Simulation summary

Crystal  Symmetry  Method  Result
trigonal AgCl$_{6}$CsHf  P$\bar{3}$1c  r2SCAN+rVV10  per-atom electron population of the occupied Cs(5p) states 6.0; centroid of the occupied Cs 5p PDOS (E$_{VBM}$ = 0) -7.03 eV; per-atom electron population of the occupied Ag(4d) states 9.9; centroid of the occupied Ag 4d PDOS (E$_{VBM}$ = 0) -1.36 eV; per-atom electron population of the occupied Hf(5d) states 2.4; per-atom electron population of the occupied Cl(3p) states 5.5
C14H10ClNO2  P-1  r2SCAN+rVV10  per-atom electron population of the occupied C(2p) states 2.7; centroid of the occupied C 2p PDOS (E$_{VBM}$ = 0) -4.87 eV; per-atom electron population of the occupied H(1s) states 0.7; centroid of the occupied H 1s PDOS (E$_{VBM}$ = 0) -5.61 eV; per-atom electron population of the occupied O(2p) states 4.4; centroid of the occupied O 2p PDOS (E$_{VBM}$ = 0) -4.58 eV
cubic F$_{6}$PuSc  Fm$\bar{3}$m  r2SCAN+U  per-atom electron population of the occupied Sc(3d) states 1.0; centroid of the occupied Sc 3d PDOS (E$_{VBM}$ = 0) -5.98 eV; per-atom electron population of the occupied Pu(6d) states 0.8; centroid of the occupied Pu 6d PDOS (E$_{VBM}$ = 0) -5.77 eV; per-atom electron population of the occupied Pu(5f) states 5.2; centroid of the occupied Pu 5f PDOS (E$_{VBM}$ = 0) -0.41 eV
monoclinic C$_{12}$H$_{23}$NO$_{4}$  Cc  r2SCAN+rVV10  per-atom electron population of the occupied C(2p) states 2.9; centroid of the occupied C 2p PDOS (E$_{VBM}$ = 0) -4.24 eV; per-atom electron population of the occupied H(1s) states 0.7; centroid of the occupied H 1s PDOS (E$_{VBM}$ = 0) -4.67 eV; per-atom electron population of the occupied O(2p) states 4.7; centroid of the occupied O 2p PDOS (E$_{VBM}$ = 0) -2.80 eV
orthorhombic HgTe$_{2}$Zn  Pmc2$_{1}$  r2SCAN+rVV10  per-atom electron population of the occupied Hg(5d) states 10; centroid of the occupied Hg 5d PDOS (E$_{VBM}$ = 0) -7.05 eV; per-atom electron population of the occupied Zn(3d) states 10; centroid of the occupied Zn 3d PDOS (E$_{VBM}$ = 0) -7.16 eV; per-atom electron population of the occupied Te(5s) states 1.9; centroid of the occupied Te 5s PDOS (E$_{VBM}$ = 0) -11.36 eV
La2PdAl  R3m  r2SCAN meta-GGA  per-atom electron population of the occupied La(5d) states 2.4; occupied La 5d band center relative to the Fermi level -1.70 eV; per-atom electron population of the occupied La(4f) states 0.2; occupied La 4f band center relative to the Fermi level -1.28 eV; per-atom electron population of the occupied Pd(4d) states 9.2; occupied Pd 4d band center relative to the Fermi level -3.39 eV
orthorhombic Ag$_{2}$S$_{4}$SnSr  I222  r2SCAN meta-GGA  per-atom electron population of the occupied Ag(4d) states 9.8; centroid of the occupied Ag 4d PDOS (E$_{VBM}$ = 0) -4.27 eV; per-atom electron population of the occupied Sn(5s) states 1.2; centroid of the occupied Sn 5s PDOS (E$_{VBM}$ = 0) -9.81 eV; per-atom electron population of the occupied Sn(5p) states 2.0; per-atom electron population of the occupied S(3p) states 4.9
monoclinic BaCrF$_{5}$  C2/c  r2SCAN+U  per-atom electron population of the occupied Ba(5p) states 5.9; centroid of the occupied Ba 5p PDOS (E$_{VBM}$ = 0) -10.41 eV; per-atom electron population of the occupied Cr(3d) states 3.8; centroid of the occupied Cr 3d PDOS (E$_{VBM}$ = 0) -2.15 eV; per-atom electron population of the occupied F(2p) states 5.7; centroid of the occupied F 2p PDOS (E$_{VBM}$ = 0) -3.46 eV
MgGa2  P6/mmm  r2SCAN meta-GGA  per-atom electron population of the occupied Ga(4s) states 1.2; occupied Ga 4s band center relative to the Fermi level -6.21 eV; per-atom electron population of the occupied Ga(4p) states 2.4; occupied Ga 4p band center relative to the Fermi level -3.79 eV
orthorhombic Ga$_{6}$Zr$_{5}$  Cmmm  r2SCAN meta-GGA  per-atom electron population of the occupied Zr(4d) states 3.0; occupied Zr 4d band center relative to the Fermi level -1.56 eV; per-atom electron population of the occupied Ga(4s) states 1.0; occupied Ga 4s band center relative to the Fermi level -6.89 eV; per-atom electron population of the occupied Ga(4p) states 2.4; occupied Ga 4p band center relative to the Fermi level -2.68 eV
orthorhombic Ba$_{4}$InNbO$_{8}$  Cmmm  r2SCAN meta-GGA  per-atom electron population of the occupied Nb(4d) states 2.6; centroid of the occupied Nb 4d PDOS (E$_{VBM}$ = 0) -3.36 eV; per-atom electron population of the occupied O(2p) states 5.2; centroid of the occupied O 2p PDOS (E$_{VBM}$ = 0) -1.55 eV
monoclinic AgAs$_{2}$CuO$_{6}$  C2/c  r2SCAN meta-GGA  per-atom electron population of the occupied Ag(4d) states 9.9; centroid of the occupied Ag 4d PDOS (E$_{VBM}$ = 0) -2.35 eV; per-atom electron population of the occupied Cu(3d) states 9.7; centroid of the occupied Cu 3d PDOS (E$_{VBM}$ = 0) -0.50 eV; per-atom electron population of the occupied As(4s) states 0.6; centroid of the occupied As 4s PDOS (E$_{VBM}$ = 0) -11.35 eV